DFT results

We ran N12 on a (10-11) slab of YSi2 (approximately 8 Å thick, with Ge on the outermost Si sites) and found that its workfunction is 3.7 eV. We ran vdW-DF2 on Si2CSn(100) (Fmm2) (12.8 Å thick film) and found that its E_vac − E_VBM is 5.0 eV. When Hf4VC5 (I4/mmm) is calculated with r2SCAN+SOC (remark: doubtful: it includes the strain energy of another functional's geometry), the ΔEf is -0.9 eV per atom. We ran HSE06 on HfTi2Al4(101) (I4/mmm) (12.4 Å thick film) and found that its D(E) averaged from about 0.2 eV below to about 0.2 eV above EF is 0.559 states/eV per atom. When a (010) slab of Ga (approximately 12 Å thick, with Al on the outermost Ga sites) is calculated with r2SCAN (remark: doubtful), the D(E) averaged from about 0.2 eV below to about 0.2 eV above EF is 0.375 states/eV per atom. When a neutral V vacancy (site 2 of 5) in V11Fe (C2/m) (24-atom cell) is calculated with r2SCAN, the average outward displacement of the defect's nearest neighbors is -0.039 Å and the maximum host-atom displacement Δr_max is 0.242 Å. When MgSc2Hf (P4/mmm) is calculated with SevenNet-0 (machine-learned potential), the atomic volume is 23 Å3/atom. We ran PBEsol on a zinc dopant on a nickel site in C15 ScNi2 (doped with 25% zinc) and found that its D(E) averaged from about 0.4 eV below to about 0.4 eV above EF is 0.679 states/eV per atom. We ran PET-OMat-S (machine-learned potential) on Cu3AsTe4 (Pmn21) and found that its G_VRH is 15.64 GPa, its Young's modulus (Voigt–Reuss–Hill average) is 42.62 GPa, its isotropic Poisson ratio (VRH) is 0.362, its longitudinal sound speed in the polycrystalline material is 3.495 km/s, its aggregate shear-wave velocity VS is 1.625 km/s and its θD from elastic constants is 181.2 K. When the (110) surface of Y2Pt2In3 (C2/m) (11.9 Å film) is calculated with PBEsol, the calculated energy gap is 0.0 eV. We ran HSE06 on the (010) surface of AgCdInSe3 (Cm) (10.7 Å film) and found that its calculated energy gap is 1.8 eV. We ran rVV10 on neutral fluorine in an interstitial position in CrSb3S8 (R-3m) (24-atom supercell) and found that its D(E) averaged from about 0.4 eV below to about 0.4 eV above EF is 0.293 states/eV per atom, its DOS spin polarization near EF is -8.75 %, its total spin magnetic moment of the cell is 2.309 Bohr magnetons and its largest on-site spin moment is 1.953 Bohr magnetons.